With r²SCAN+rVV10, we obtain for KScO$_{2}$ (R$\bar{3}$m) an incompressibility of 113 GPa.
Calculations on BaCdO$_{2}$ (Pnma) with r²SCAN+rVV10 yield an incompressibility of 99 GPa.
With r2SCAN, we obtain for Ni$_{11}$Ga$_{9}$ (P4/m) (nonmagnetic calculation) an incompressibility of 175 GPa.
With r2SCAN, we obtain for β-cristobalite AlPO4 (F-43m) an incompressibility of 129 GPa. Measurements on AlPO4 (berlinite, P3121) find a bulk modulus of 29.3 GPa (single crystal, 298 K, adiabatic).
With r²SCAN+rVV10, we obtain for barium gold nitride (Ba₂AuN) (R3̄m) an incompressibility of 43 GPa.
With PBE, we obtain for Al$_{3}$CrO$_{6}$ (R$\bar{3}$) an incompressibility of 225 GPa.
Calculations on B2 TiOs with r2SCAN yield an incompressibility of 264 GPa.
Calculations on WC-type zirconium monosulfide with PBE yield an incompressibility of 141 GPa.
With r2SCAN, we obtain for CsZr$_{2}$AsTe$_{2}$ (P6$_{3}$/mmc) (nonmagnetic calculation) an incompressibility of 53 GPa.
Calculations on AmCrB$_{4}$ (Cmmm) with r2SCAN yield an incompressibility of 182 GPa.
With r2SCAN, we obtain for LuNiAs (P6$_{3}$/mmc) (nonmagnetic calculation) an incompressibility of 123 GPa.
Calculations on GdPd2Al3 (P6/mmm) with r2SCAN yield an incompressibility of 121 GPa.
Calculations on NaReGe$_{4}$ (I4/mcm) with r2SCAN yield an incompressibility of 55 GPa.
Calculations on GdHfOs$_{4}$ (F$\bar{4}$3m) with r2SCAN yield an incompressibility of 244 GPa.
With r2SCAN, we obtain for CaNiGa2 (Cmcm) an incompressibility of 67 GPa.
With PBE, we obtain for PrFeSi$_{2}$ (Cmcm) an incompressibility of 113 GPa.
With r²SCAN+rVV10, we obtain for HoSBr (Pmmn) an incompressibility of 27 GPa.
Calculations on KV(SO$_{4}$)$_{2}$ (R$\bar{3}$) with r²SCAN+U yield an incompressibility of 27 GPa.
With r2SCAN, we obtain for BaCu$_{2}$P$_{4}$ (Fddd) an incompressibility of 81 GPa.
With r2SCAN, we obtain for CsCl-type LuPd (Pm-3m) an incompressibility of 110 GPa.
With r2SCAN, we obtain for EuCdPb (P6$_{3}$mc) an incompressibility of 41 GPa.
With PBE, we obtain for Cr$_{3}$N$_{2}$ (I4/mmm) an incompressibility of 216 GPa.
Calculations on K$_{2}$GeTeO$_{6}$ (P$\bar{3}$1c) with r²SCAN+rVV10 yield an incompressibility of 90 GPa.
With r²SCAN+U, we obtain for monoclinic double perovskite Lu$_{2}$NiMnO$_{6}$ an incompressibility of 201 GPa.